First-principles data

[r2SCAN+rVV10] magnesium hafnium arsenide Mg₂HfAs (Pm): mass per unit volume = 5.90 g/cm^3, ΔE vs. competing phases = 101 meV atom⁻¹, cohesive energy (E_coh) = 3.84 eV/atom, total DOS at the Fermi energy = 0.35 per eV per atom
[r2SCAN] Al2Si (P21/m): mass per unit volume = 2.56 g/cm^3, ΔE vs. competing phases = 41 meV atom⁻¹, cohesive energy (E_coh) = 3.91 eV/atom, total DOS at the Fermi energy = 0.23 per eV per atom
[r2SCAN] intermetallic Mn₅Cu₃ (P4/mmm): mass per unit volume = 7.23 g/cm^3, ΔE vs. competing phases = 94 meV atom⁻¹, cohesive energy (E_coh) = 3.50 eV/atom, total DOS at the Fermi energy = 0.48 per eV per atom
[r2SCAN] hafnium disilicide (HfSi₂) (P2₁/m), spin polarization neglected: formation energy = -0.40 eV/atom
[r2SCAN] DyYbHf (P-3) (remark: 4f moments left out; the magnetic order is undecided): total magnetic moment per atom = 0.00 μ_B/atom
[r2SCAN+rVV10] Rb4Pd2O(AsO4)2 (P42/m), (100) surface: surface energy γ = 0.25 J/m^2
[r2SCAN] iron beryllium silicide FeBeSi (I4mm), (001) surface, spin polarization neglected (remark: may be polar): surface energy γ = 2.54 J/m^2
[r2SCAN] Li6TiSi (P4/mmm): maximum local magnetic moment = 0.88 μ_B, Js = 0.00 T, spin polarization ratio at the Fermi energy (absolute value) = 0.00 %, ferromagnetic stabilization energy relative to the lowest competing magnetic order = -15 meV per magnetic atom
[r2SCAN] europium dysprosium silicide Eu₃Dy₂Si₃ (I4/mcm): formation energy = -0.65 eV/atom
[r2SCAN] Nb2V5MnSiB4 (I4cm): mass per unit volume = 6.52 g/cm^3, ΔE vs. competing phases = 61 meV atom⁻¹, cohesive energy (E_coh) = 6.00 eV/atom, total DOS at the Fermi energy = 0.28 per eV per atom
[r2SCAN] O6 Si1 Ti2 (P4₂/mnm): mean atomic volume = 9.5 Å^3/atom
[HSE06] barium rhenium oxide Ba₃Re₂O₉ (C2): formation energy = -2.28 eV/atom
[r2SCAN] intermetallic CuAlSn₂ (P2₁): mean atomic volume = 24.2 Å^3/atom
[r2SCAN+rVV10] lithium aluminum vanadium sulfide LiAlV₂S₆ (C2): formation energy = -0.84 eV/atom
[r2SCAN+rVV10] Mg1 Ni1 Pt1 S4 Zn1 (Pm): maximum local magnetic moment = 1.34 μ_B, Js = 0.00 T, spin polarization ratio at the Fermi energy (absolute value) = 0.00 %, ferromagnetic stabilization energy relative to the lowest competing magnetic order = -208 meV per magnetic atom
[r2SCAN] hafnium molybdenum nitride Hf₂Mo₂N (Fd-3m): formation energy = -0.77 eV/atom
[r2SCAN] SrAu4S3 (P2/m): total magnetic moment per atom = 0.00 μ_B/atom
[r2SCAN] Be1 Mo1 N4 W1 Zn1 (P3m1): formation energy = -0.66 eV/atom
[r2SCAN] bismuth niobate (BiNbO₄) (Imm2): mass per unit volume = 6.19 g/cm^3, ΔE vs. competing phases = 114 meV atom⁻¹, cohesive energy (E_coh) = 5.54 eV/atom; vs observed: BiNbO4 (phase not stated): density 7.297 g/cm³ (from XRD lattice parameters)
[r2SCAN] intermetallic VMo (Fd-3m), (211) surface: workfunction = 3.99 eV
[r2SCAN] magnesium hafnium titanium carbide MgHfTi₂C₂ (P6₃/mmc): incompressibility = 123 GPa
[r2SCAN] A15 Nb₃Ga (Pm-3n): shear modulus G = 39 GPa, modulus of elasticity in tension = 109 GPa
[r2SCAN] gallium niobium oxide Ga₂NbO₅ (P-1): mass per unit volume = 6.02 g/cm^3, ΔE vs. competing phases = 38 meV atom⁻¹, cohesive energy (E_coh) = 5.62 eV/atom, total DOS at the Fermi energy = 0.14 per eV per atom
[HSE06+D3] Sr4SnTe4Se (R3m): calculated bandgap = 1.86 eV